## monoclinic MgLaZn2In (space group C2)
MACE-MPA-0 (machine-learned potential) results
Voigt–Reuss–Hill shear modulus: 32.30 GPa
aggregate Young's modulus Y (VRH): 81.82 GPa
highest Γ-point phonon frequency of the simulation cell: 241.3 cm^-1
total energy with respect to the I-4m2-ordered phase: 16.79 meV per atom
ν_VRH: 0.267
polycrystalline P-wave velocity: 4.146 km/s

## tetragonal Mn2IrNi3Ga2 (space group P-4m2)
PET-OMat-S (machine-learned potential) results
Voigt–Reuss–Hill shear modulus: 66.27 GPa
aggregate Young's modulus Y (VRH): 174.9 GPa
elastic stiffness c11: 233.7 GPa
elastic stiffness c12: 91.76 GPa
elastic stiffness c13: 151.5 GPa
elastic stiffness c33: 207.5 GPa

## tetragonal ScSe4 (space group P4/mcc)
MACE-MPA-0 (machine-learned potential) results
Voigt–Reuss–Hill shear modulus: 15.40 GPa
aggregate Young's modulus Y (VRH): 39.53 GPa
elastic stiffness c11: 63.33 GPa
elastic stiffness c12: 40.62 GPa
elastic stiffness c13: 5.59 GPa
elastic stiffness c33: 54.34 GPa

## monoclinic Ta2Mo4C3 (space group C2/m), 50% unlike-species pairs, C2/m ordering
PET-OMat-S (machine-learned potential) results
Voigt–Reuss–Hill shear modulus: 124.2 GPa
aggregate Young's modulus Y (VRH): 320.3 GPa
ν_VRH: 0.289
polycrystalline P-wave velocity: 6.154 km/s
transverse elastic wave velocity in the polycrystal: 3.352 km/s
Debye temperature (elastic): 472.9 K

## Al3PO7 (space group R3m)
MACE-MPA-0 (machine-learned potential) results
Voigt–Reuss–Hill shear modulus: 84.46 GPa
aggregate Young's modulus Y (VRH): 216.1 GPa
elastic stiffness c11: 272.4 GPa
elastic stiffness c12: 102.1 GPa
elastic stiffness c13: 102.8 GPa
elastic stiffness c33: 310.6 GPa

## orthorhombic SrPdSn2 (space group Cmcm)
PET-OMat-S (machine-learned potential) results
Voigt–Reuss–Hill shear modulus: 18.53 GPa
aggregate Young's modulus Y (VRH): 49.64 GPa
ν_VRH: 0.340
polycrystalline P-wave velocity: 3.396 km/s
transverse elastic wave velocity in the polycrystal: 1.673 km/s
Debye temperature (elastic): 186.3 K

## rhombohedral Pd3InSn2Sb6 (space group R-3)
MACE-MPA-0 (machine-learned potential) results
Voigt–Reuss–Hill shear modulus: 16.82 GPa
aggregate Young's modulus Y (VRH): 46.48 GPa
elastic stiffness c11: 86.21 GPa
elastic stiffness c12: 52.82 GPa
elastic stiffness c13: 54.91 GPa
elastic stiffness c33: 93.73 GPa

## CoMoIrRh (space group Pmmm)
PET-OMat-S (machine-learned potential) results
Voigt–Reuss–Hill shear modulus: 143.0 GPa
aggregate Young's modulus Y (VRH): 361.5 GPa
ν_VRH: 0.264
polycrystalline P-wave velocity: 5.699 km/s
transverse elastic wave velocity in the polycrystal: 3.227 km/s
Debye temperature (elastic): 447.5 K

## tetragonal Pd2PtNi9 (space group P4/mmm)
MACE-MPA-0 (machine-learned potential) results
Voigt–Reuss–Hill shear modulus: 90.50 GPa
aggregate Young's modulus Y (VRH): 235.9 GPa
elastic stiffness c11: 275.3 GPa
elastic stiffness c12: 161.9 GPa
elastic stiffness c13: 162.0 GPa
elastic stiffness c33: 275.5 GPa

## monoclinic Ca4SiGe3 (space group Cm)
SevenNet-l3i5 (machine-learned potential) results
Voigt–Reuss–Hill shear modulus: 25.35 GPa
aggregate Young's modulus Y (VRH): 63.66 GPa
ν_VRH: 0.256
polycrystalline P-wave velocity: 4.761 km/s
transverse elastic wave velocity in the polycrystal: 2.727 km/s
Debye temperature (elastic): 309.5 K

## cubic Hf3Al (space group Pm-3n)
PET-MAD-S 1.6 (machine-learned potential) results
Voigt–Reuss–Hill shear modulus: 47.30 GPa
aggregate Young's modulus Y (VRH): 122.7 GPa
elastic stiffness c11: 180.1 GPa
elastic stiffness c12: 61.14 GPa
elastic stiffness c44: 40.55 GPa
ν_VRH: 0.297

## cubic TaW2Co (space group Fm-3m)
PET-OMat-S (machine-learned potential) results
remark: not the ground state
Voigt–Reuss–Hill shear modulus: 77.50 GPa
aggregate Young's modulus Y (VRH): 208.2 GPa
elastic stiffness c11: 285.2 GPa
elastic stiffness c12: 189.8 GPa
elastic stiffness c44: 107.3 GPa
ν_VRH: 0.343

## rhombohedral Na3ScCl6 (space group R-3), same cell size and shape as Na3LuCl6
PET-OMAD-S+D3(BJ) (machine-learned potential) results
Voigt–Reuss–Hill shear modulus: 10.55 GPa
aggregate Young's modulus Y (VRH): 27.17 GPa
elastic stiffness c11: 31.40 GPa
elastic stiffness c12: 12.74 GPa
elastic stiffness c13: 16.80 GPa
elastic stiffness c33: 39.20 GPa

## rhombohedral Mg2ScN (space group R-3m), same cell size and shape as Mg2InN
LDA results
Voigt–Reuss–Hill shear modulus: 31.44 GPa
aggregate Young's modulus Y (VRH): 82.84 GPa
elastic stiffness c11: 169.9 GPa
elastic stiffness c12: 43.82 GPa
elastic stiffness c13: 35.35 GPa
elastic stiffness c33: 122.1 GPa

## monoclinic HfVSi4C6 (space group Cm)
MACE-MPA-0 (machine-learned potential) results
Voigt–Reuss–Hill shear modulus: 67.78 GPa
aggregate Young's modulus Y (VRH): 180.2 GPa
ν_VRH: 0.329
polycrystalline P-wave velocity: 7.333 km/s
transverse elastic wave velocity in the polycrystal: 3.701 km/s
Debye temperature (elastic): 546.2 K

## tetragonal CdZn3Te4 (space group I-42m)
PBEsol results
Voigt–Reuss–Hill shear modulus: 20.93 GPa
aggregate Young's modulus Y (VRH): 54.82 GPa
elastic stiffness c11: 65.84 GPa
elastic stiffness c12: 39.17 GPa
elastic stiffness c13: 39.03 GPa

## cubic IrAu7 (space group Fm-3m)
SevenNet-l3i5 (machine-learned potential) results
Voigt–Reuss–Hill shear modulus: 19.70 GPa
aggregate Young's modulus Y (VRH): 56.85 GPa
elastic stiffness c11: 188.6 GPa
elastic stiffness c12: 155.5 GPa
elastic stiffness c44: 22.17 GPa
ν_VRH: 0.443

## tetragonal SrFeAlSe4 (space group P4/nbm)
MACE-MPA-0 (machine-learned potential) results
Voigt–Reuss–Hill shear modulus: 12.15 GPa
aggregate Young's modulus Y (VRH): 31.70 GPa
elastic stiffness c11: 43.74 GPa
elastic stiffness c12: 23.39 GPa
elastic stiffness c13: 14.50 GPa
elastic stiffness c33: 50.65 GPa

## monoclinic BaSrZnLaTe4 (space group P2/m)
PET-OMat-S (machine-learned potential) results
Voigt–Reuss–Hill shear modulus: 13.78 GPa
aggregate Young's modulus Y (VRH): 35.80 GPa
ν_VRH: 0.299
polycrystalline P-wave velocity: 2.981 km/s
transverse elastic wave velocity in the polycrystal: 1.595 km/s
Debye temperature (elastic): 160.6 K

## rhombohedral SrPdCl6 (space group R-3)
SevenNet-l3i5 (machine-learned potential) results
Voigt–Reuss–Hill shear modulus: 4.60 GPa
aggregate Young's modulus Y (VRH): 12.79 GPa
elastic stiffness c11: 29.44 GPa
elastic stiffness c12: 14.64 GPa
elastic stiffness c13: 14.89 GPa
elastic stiffness c33: 26.67 GPa

## orthorhombic Cu2ZnTiS2Se2 (space group Aem2)
PET-OMat-S (machine-learned potential) results
Voigt–Reuss–Hill shear modulus: 16.58 GPa
aggregate Young's modulus Y (VRH): 45.83 GPa
highest Γ-point phonon frequency of the simulation cell: 350.6 cm^-1
total energy with respect to the Fmm2-ordered phase: 55.47 meV per atom
ν_VRH: 0.382
polycrystalline P-wave velocity: 4.351 km/s

## cubic NbPt2 (space group Fd-3m)
PET-OMat-S (machine-learned potential) results
Voigt–Reuss–Hill shear modulus: 102.2 GPa
aggregate Young's modulus Y (VRH): 267.6 GPa
elastic stiffness c11: 326.2 GPa
elastic stiffness c12: 187.6 GPa
elastic stiffness c44: 132.6 GPa
ν_VRH: 0.309

## CePtPO (space group P4/nmm)
SevenNet-0 (machine-learned potential) results
Voigt–Reuss–Hill shear modulus: 35.61 GPa
aggregate Young's modulus Y (VRH): 96.70 GPa
elastic stiffness c11: 159.1 GPa
elastic stiffness c12: 89.39 GPa
elastic stiffness c13: 94.87 GPa
elastic stiffness c33: 144.7 GPa

## tetragonal Ti2CrIr2NiAl2 (space group P-4m2)
PET-OMat-S (machine-learned potential) results
Voigt–Reuss–Hill shear modulus: 76.84 GPa
aggregate Young's modulus Y (VRH): 203.6 GPa
elastic stiffness c11: 321.5 GPa
elastic stiffness c12: 91.98 GPa
elastic stiffness c13: 165.5 GPa
elastic stiffness c33: 254.8 GPa